Simulation summary

| Formula | Functional | Nearest-neighbour distance to Cu at the saddle point for the most facile hop [Å] | z$_{TS}$ − z$_{top}$(clean) for the lowest-barrier hop [Å] | Bader charge at the saddle point of the lowest-barrier hop [e] | Unsigned Hirshfeld spin moment of the adatom in the transition state for the easiest hop [μ_B] |
|---|---|---|---|---|---|
| Cu adatom on Cu(110), ε$_{biax}$ = −1.5% | r2SCAN+rVV10 | 2.29 | 1.09 | 0.01 | 0.00 |